Calculated properties

Crystal	System	Theory	Remark	Thickness coupling coefficient kt² [%]
wurtzite AlN with B on 8.33% of the cation sites	stress-free, one quasi-random Al44B4N48 cell	DFT-LDA	the same calculation in r2SCAN+rVV10 missed its lab check	6.9
wurtzite AlN with 16.7% Y on the cation sublattice	(0001) film, -2% biaxial strain, one Al<sub>40</sub>Y<sub>8</sub>N<sub>48</sub> SQS	r2SCAN+rVV10	this method missed its lab check	5.6